Task: estimate the DFT (r2SCAN) result for a (001)-oriented slab of BaSnCuSe3 (roughly 9 angstroms thick, using the ordered phase's crystallographic axes, outermost selenium atoms replaced by sulfur).
Answer: work function Φ 4.69 eV

Task: estimate the DFT (PBEsol) result for the W4Mo3 (110) surface (space group C2/m, #12) (13.0 Å slab).
Answer: work function Φ 4.60 eV

Task: estimate the DFT (PBEsol) result for the LaPtPdIn (10-10) surface (space group P6_3mc, #186) (8.0 Å slab).
Answer: work function Φ 3.53 eV

Task: estimate the MS-PBEl result for the Ca4InSb (101) surface (space group P4/mmm, #123) (17.2 Å slab).
Answer: work function Φ 2.24 eV

Task: estimate the HSEsol result for the (11-20) surface of Co3PtNi2 (space group P3m1) (6.4 Å film) (remark: doubtful: the run may have ended in a false, metastable or unconverged electronic or spin state).
Answer: work function Φ 4.51 eV

Task: estimate the r2SCAN+SOC result for the Hf2Ta3VC6 (100) surface (space group C2/m, #12) (4.7 Å slab).
Answer: work function Φ 3.65 eV

Q: What does DFT (r2SCAN) give for the (110) surface of half-Heusler LuPtSb (space group F-43m) (11.4 Å film)?
A: The work function Φ is 3.80 eV.

Q: What does DFT (r2SCAN) give for the La2IrAg (11-20) surface (space group R-3m, #166) (12.6 Å slab)?
A: The work function Φ is 3.06 eV.

Q: What does DFT (PBEsol) give for a (100)-oriented slab of Ta2WB2 (~12 Å thick, indexed on the ordered crystal's axes)?
A: The work function Φ is 4.36 eV.

Task: estimate the HSEsol+SOC result for a (100)-oriented slab of TaWMo (~13 Å thick, outermost Mo replaced by Ti).
Answer: work function Φ 3.92 eV

Task: estimate the DFT (r2SCAN) result for the TiMo (100) surface (space group Pmmn, #59) (8.9 Å slab).
Answer: work function Φ 4.49 eV

Task: estimate the HSE12 result for the BaAg2 (11-20) surface (space group P6/mmm, #191) (7.2 Å slab).
Answer: work function Φ 2.88 eV

Task: estimate the DFT (PBEsol) result for the C16 Al2Cu (101) surface (7.5 Å slab).
Answer: work function Φ 4.53 eV

Task: estimate the DFT (LDA) result for the (11-20) surface of Zr4ZnGaC2 (space group P-6m2) (4.9 Å film).
Answer: work function Φ 3.56 eV

Task: estimate the v2-sregTM result for the MgSc2O (11-20) surface (space group R3m, #160) (9.6 Å slab).
Answer: work function Φ 3.30 eV

Q: What does DFT (r2SCAN) give for the chromium diboride (11-20) surface (space group R-3m, #166) (7.2 Å slab)?
A: The work function Φ is 5.18 eV.
Measurements on CrB2 (P6/mmm) find a work function of 3.36 eV (thermionic constant term, thermionic emission).

Task: estimate the hybrid DFT (HSE06) result for the Nb4Ru5Zn (101) surface (space group P4/mmm, #123) (12.3 Å slab).
Answer: work function Φ 3.80 eV

Q: What does TM give for the (010) surface of SrPtIn (space group Pnma) (4.5 Å film)?
A: The work function Φ is 2.30 eV.

Task: estimate the DFT (r2SCAN) result for the Ni2Cu4Al (11-20) surface (space group R3m, #160) (6.4 Å slab).
Answer: work function Φ 4.42 eV

Task: estimate the DFT (LDA) result for the La4YGa5 (101) surface (space group P4/mmm, #123) (10.8 Å slab).
Answer: work function Φ 3.35 eV

Task: estimate the r2SCAN+SOC result for the Pt2PdGe4 (11-20) surface (space group R-3m, #166) (6.0 Å slab).
Answer: work function Φ 4.73 eV

Task: estimate the hybrid DFT (HSE06) result for neutral V_Te (next to 2 Hf and 1 Zr) in a sheet of HfZrS2Te2 (36-site supercell).
Answer: work function Φ 4.71 eV

Q: What does DFT (r2SCAN) give for the PdTeSe (010) surface (space group P2_1/m, #11) (11.7 Å slab)?
A: The work function Φ is 5.09 eV.

Task: estimate the DFT (r2SCAN) result for the Ni2CuIn2 (10-10) surface (space group P-3m1, #164) (14.3 Å slab).
Answer: work function Φ 4.41 eV

Q: What does hybrid DFT (HSE06) give for the La2RuFeSi4 (010) surface (space group Amm2, #38) (6.3 Å slab) (remark: doubtful)?
A: The work function Φ is 3.65 eV.

Q: What does DFT (PBEsol) give for a (11-20)-oriented slab of NiAuSnSb (roughly 10 angstroms thick, using the ordered phase's crystallographic axes, outermost tin atoms replaced by indium)?
A: The work function Φ is 4.57 eV.

Task: estimate the DFT (r2SCAN) result for the ZrGa2Al (100) surface (space group I-4m2, #119) (3.9 Å slab).
Answer: work function Φ 4.22 eV

Task: estimate the PBEsol+SOC result for the Nb2CoAl3 (10-10) surface (space group P6_3/mmc, #194) (4.4 Å slab).
Answer: work function Φ 3.99 eV

Task: estimate the DFT (r2SCAN) result for the (100) surface of MgHf2Ni2 (space group P4/mbm) (7.2 Å film).
Answer: work function Φ 4.00 eV

Task: estimate the r2SCAN+D3(BJ) result for the TiCu2Al (110) surface (space group Fm-3m, #225) (6.3 Å slab).
Answer: work function Φ 4.60 eV

Q: What does DFT (r2SCAN) give for the (001) surface of α-Sr2VO4 (space group I4/mmm) (18.9 Å film)?
A: The work function Φ is 1.97 eV.

Q: What does DFT (PBEsol) give for a (010)-oriented slab of Mg2NiGa3 (roughly 8 angstroms thick, using the ordered phase's crystallographic axes, outermost magnesium atoms replaced by lithium)?
A: The work function Φ is 3.46 eV.